Calculated properties

According to rVV10, SnGe2 (#164) (biaxially strained by -0.5% in the (0001) plane) has a N(E) within ~0.2 eV of EF of 0.061 states/eV per atom.
At the GGA-PBEsol level, CaNi2AgZn2 (#164) shows a N(E) within ~0.2 eV of EF of 0.506 states/eV per atom.
At the rev-vdW-DF2 level, Pt2Pd2In (#71) shows a N(E) within ~0.2 eV of EF of 0.840 states/eV per atom.
According to HISS, SrRu2BGe2 (#123) has a N(E) within ~0.2 eV of EF of 0.244 states/eV per atom.
According to HSE, Hf4SiP (#97) has a N(E) within ~0.2 eV of EF of 0.307 states/eV per atom.
At the DFT-LDA level, TiZr2 (#139) (fixed HfZr2 cell) shows a N(E) within ~0.2 eV of EF of 1.921 states/eV per atom and a mean carrier speed at the Fermi energy of 2.460 10⁵ m/s.
According to HSE, Ta3In (Cmmm) has a N(E) within ~0.2 eV of EF of 0.655 states/eV per atom and a mean carrier speed at the Fermi energy of 4.887 10⁵ m/s.
According to vdW-DF3-opt2, rock-salt InAs (Fm-3m) (-1% biaxial strain in the (001) plane) has a N(E) within ~0.2 eV of EF of 0.577 states/eV per atom, a mean carrier speed at the Fermi energy of 8.391 10⁵ m/s, a total energy per atom referenced to zero strain of 2.676 meV per atom and a mean in-plane normal stress in the tension-positive convention of -1.744 GPa.
According to r²SCAN, Ti3Rh (#63) has a N(E) within ~0.2 eV of EF of 0.841 states/eV per atom.
According to MS2, Y3GaO (Pm-3m) has a N(E) within ~0.2 eV of EF of 0.551 states/eV per atom.
At the AM05 level, Ba2Sr3Pd (#71) (biaxially strained by -2.4% in the (001) plane) shows a N(E) within ~0.2 eV of EF of 0.942 states/eV per atom.
At the WC level, Au (Fm-3m) (-3% uniaxial strain along [001]) shows a N(E) within ~0.2 eV of EF of 0.287 states/eV per atom, a mean carrier speed at the Fermi energy of 13.31 10⁵ m/s, a Drude ħω_p (rms average over x, y and z) of 8.876 eV, a basal-plane Drude plasma energy ħω_p of 8.902 eV, a c-axis unscreened plasma energy of 8.825 eV and a direction-averaged ρλ of 8.402 10⁻¹⁶ Ω m². As measured, unstrained Au (Fm-3m) has a plasma energy of 8.6 eV (Drude fit to optical data) and a plasma energy of 9.02 eV (Drude fit to measurements, epsilon infinity taken as 1).